{"compound": "HfAuZn4", "space_group": "#191", "method": "PBEsol", "lowest zone-centre optic mode frequency (negative when imaginary) [cm^-1]": 67.98}
{"compound": "Zr2TiNb6", "space_group": "#69", "system": "pressure: 9 GPa", "method": "PBEsol", "near-Fermi-level density of states (DOS, window half-width ≈ 0.2 eV) [states/eV per atom]": 1.552}
{"compound": "Sc2Pt3Zn", "space_group": "#164", "method": "PET-OMat-S (machine-learned potential)", "V/N [Å³ per atom]": 17.0}
{"compound": "Ba2HFI2", "space_group": "#115", "system": "uniaxial strain ∥ [110]: +1.6%", "method": "r²SCAN", "remark": "without LO-TO splitting", "highest Γ-point phonon frequency [cm^-1]": 772}